Simulation summary

At the DFT (LDA) level, an isolated sheet of Br2 Mn1 S2 Ti1 (space group Pmm2) (1 layer thick) (remark: doubtful) shows a work function of 6.0 eV.
At the r2SCAN+D3(BJ) level, a sheet of Sb2Te3 (space group R-3m) (1 layer) shows an electron affinity of 4.1 eV.
According to DFT-PBE, the (111) surface of LaIn3 (space group Pm-3m) (11.1 Å film) has a work function of 3.5 eV.
At the DFT-r2SCAN level, the Ba1 Pt1 Si3 (100) surface (space group I4mm) (6.6-Å-thick slab) (remark: doubtful: it includes the strain energy of another functional's geometry) shows a surface energy of 0.9 J/m².
As measured, LiNbO3 (R3c) has an electron affinity of 1.5 eV. According to optB88-vdW, the ilmenite-type LiNbO3 (0001) surface (space group R-3) (14.2-Å-thick slab) has an electron affinity of 3.0 eV.
At the DFT-PBE level, a sheet of CrCoS2Br2 shows a magnetic moment of 0.5 μB per atom.
According to DFT-r2SCAN, a V_In[0] center (next to 4 P) in As1 In6 P4 Sb1 (space group C222) (24 atoms per supercell, pure elements as reference) has a formation energy of 4.4 eV.
At the DFT (LDA) level, N substituting for O (site 1 of 2) in KO (space group P-62m) (1 in 18) shows a net spin moment of the cell of 1 μB and a largest spin moment on one atom of 0.433 μB.
According to AM05, LiAg3 (space group P63/mmc) has a density of states within about 0.4 eV of the Fermi level of 0.298 states/eV per atom.
At the DFT (LDA) level, the (11-20) surface of InAlSb2 (space group R3m) (6.7 Å film) (remark: doubtful: it includes the strain energy of another functional's geometry) shows a surface energy of 0.6 J/m².
At the DFT-PBEsol level, a Li_Ag center (next to 8 Ag, 2 Au and 2 Sn) in Ag9 Au1 In1 Sn1 (space group Pm) (1 of 18 replaced) shows a lattice constant a of 5.826 Å, a lattice constant b of 4.089 Å, a lattice constant c of 9.212 Å, a mean distance from the doped site to its 12 nearest neighbours of 2.889 Å and a change in volume per atom of -0.573 %.
At the MACE-MPA-0 (machine-learned potential) level, O4 Si1 Sn1 (space group Cmmm) shows a volume of 10 Å³ per atom.
At the r2SCAN+rVV10 level, the (001) surface of MoPt (space group Pmma) (14.7 Å film) shows a work function of 5.3 eV.
According to PBE0@PBE, a thin film exposing the (100) face of Ge1 N2 O1 Si1 (roughly 10 angstroms thick, using the ordered phase's crystallographic axes, outermost nitrogen atoms replaced by arsenic) has a computed smallest direct gap of 3.058 eV.
According to DFT-PBE, the Ir1 Si2 Ti1 (010) surface (space group Pmc21) (4.7-Å-thick slab) has a work function of 4.8 eV.
At the DFT-HSE06 level, Br1 Cl1 N2 Ti2 (space group Pmm2) shows a computed band gap of 1.6 eV.